Calculated properties

HSE06 gives trigonal Hg6Se5Te in P3m1 a calculated band gap of 0.0 eV.

HSE06+D3(BJ) predicts that monoclinic Al2S2Te in C2/m has a bulk modulus of 40 GPa.

PBEsol gives tetragonal YTi2Mn3 in P4/mmm (remark: without LO-TO splitting) a highest zone-center phonon frequency of 248 cm⁻¹.

OFR2 gives orthorhombic YRh2B2 in Fddd (remark: doubtful: it includes the strain energy of another functional's geometry) a formation energy of -0.7 eV per atom.

PBEsol gives hexagonal Mg3Zn2Ag3 in P-62m a density of states within about 0.2 eV of the Fermi level of 0.307 states/eV per atom.

PET-MAD-S 1.6 (machine-learned potential) predicts that tetragonal ZrMo3Ge2 in I4mm (remark: doubtful: it relaxed to a cell whose proportions differ from the given one's by over 8%; without LO-TO splitting) has a highest zone-center phonon frequency of 278 cm⁻¹.

LDA (VWN) predicts that ScInN2 in I41/amd (at 10 GPa) has a calculated smallest direct gap of 1.964 eV.

r2SCAN+D3(BJ) gives monoclinic Sb2SeS3 in Cm a formation energy of -0.3 eV per atom.

HSE06 gives hexagonal Ni3Sn in P63/mmc (+1.2% strain applied along the [1-100] axis) a lowest optical phonon at the zone centre (negative if imaginary) of 98.76 cm⁻¹.

MACE-MPA-0 (machine-learned potential) gives PtNiCuAl3 in P4mm an elastic constant C44 of 85.15 GPa, a Poisson's ratio (Hill average) of 0.379, a longitudinal speed of sound in a polycrystal of 5.170 km/s, a transverse speed of sound in a polycrystal of 2.283 km/s and an elastic Debye temperature of 324.9 K.

HISS predicts that tetragonal Cs2GeCl5Br in I4mm (+0.8% strain applied along the [110] axis) has a volume of 32 Å³ per atom.

r²SCAN gives La2TeS in R3m a formation energy of -2.1 eV per atom.

PBEsol predicts that tetragonal SrMg2PtGe in I4mm has a resistivity times mean free path, ρλ (in the basal plane) of 22.82 10⁻¹⁶ Ω m², a resistivity times mean free path, ρλ (along c) of 10.34 10⁻¹⁶ Ω m², a Poisson's ratio (Hill average) of 0.308, a longitudinal speed of sound in a polycrystal of 4.004 km/s, a transverse speed of sound in a polycrystal of 2.107 km/s and an elastic Debye temperature of 249.9 K.

PBEsol predicts that In3Al2P4Sb in R3m (+4.5% biaxial strain in the (0001) plane) has a density of states within about 0.2 eV of the Fermi level of 0.035 states/eV per atom, an energy relative to the unstrained cell of 37.68 meV/atom and a mean in-plane stress, positive in tension of 5.118 GPa.

G0W0+BSE gives rhombohedral BaTiO3 in R3m a binding energy of the lowest direct exciton of 0.564 eV and a refractive index at 589 nm with excitons of 2.342. Experiment gives BaTiO3 (P4mm) a refractive index of 2.365 (at 546 nm).

PBEsol predicts that tetragonal K2NaLuF6 in I4/m (using the Rb2NaLuF6 cell parameters) has a lowest optical phonon at the zone centre (negative if imaginary) of -54.44 cm⁻¹, a mean electronic relative permittivity of 2.042, a long-wavelength refractive index (mean over directions) of 1.429 and a birefringence (extraordinary less ordinary index) of 0.006.

r²SCAN predicts that SiSn in Cm (at 6 GPa) has a lattice constant a of 13.68 Å, a lattice constant b of 4.095 Å, a lattice constant c of 5.867 Å, a density of 4.908 g/cm³, a mean distance to the nearest neighbour of 2.428 Å and a shortest distance from Sn to its first shell of neighbours of 2.532 Å.

PBEsol gives rhombohedral Ca2PI in R3m an elastic Debye temperature of 226.5 K.

SevenNet-l3i5 (machine-learned potential) predicts that cubic TiPd7 in Fm-3m has a formation energy of -0.3 eV per atom.

PBEsol gives monoclinic Rb2ThPbSeS3 in Pm a shear modulus (Hill average) of 20.80 GPa, a Young's modulus (Hill average) of 52.71 GPa, a Poisson's ratio (Hill average) of 0.267, a longitudinal speed of sound in a polycrystal of 3.478 km/s and a transverse speed of sound in a polycrystal of 1.960 km/s.

LDA gives monoclinic K2AuCoO4 in Pm (remark: doubtful: it includes the strain energy of another functional's geometry) a formation energy of -1.3 eV per atom.

r²SCAN gives CsAg3Br4 in Pm-3m a density of 5.222 g/cm³, a mean distance to the nearest neighbour of 3.136 Å, a lattice constant a of 6.273 Å, a mean distance from Ag to its 6 nearest neighbours of 3.136 Å and a mean distance from Cs to its 6 nearest neighbours of 3.136 Å.

PET-OMat-S (machine-learned potential) predicts that YInCu2Te4 in P2/m has a formation energy of -0.5 eV per atom.

WC gives trigonal SrLuZn2Ga2 in P-3m1 a calculated band gap of 0.0 eV.

PBEsol gives tetragonal Ti2GaSb3 in P-4m2 a bulk modulus of 102 GPa.

LDA predicts that orthorhombic Sr3Ga2SnSi in Imm2 (under +2.25% shear between [001] and [100]) has a calculated band gap of 0.0 eV.

r²SCAN gives orthorhombic TiMoSi4C6 in Pmm2 (remark: without LO-TO splitting) a highest zone-center phonon frequency of 877 cm⁻¹.

WC gives rhombohedral Zr2N in R-3m a density of states within about 0.2 eV of the Fermi level of 0.713 states/eV per atom and a mean Fermi velocity of 3.854 10⁵ m/s.

r²SCAN gives cubic MgYCo4 in F-43m a calculated band gap of 0.0 eV.

r²SCAN gives orthorhombic CaPtO3 in Cmcm a bulk modulus of 170 GPa.

optPBE-vdW gives monoclinic ScGe2SbSe2S3 in Cm a formation energy of -0.7 eV per atom.

PBEsol gives orthorhombic WP2 in Cmc21 (+2% (100) biaxial strain) a lowest optical phonon at the zone centre (negative if imaginary) of 156.2 cm⁻¹.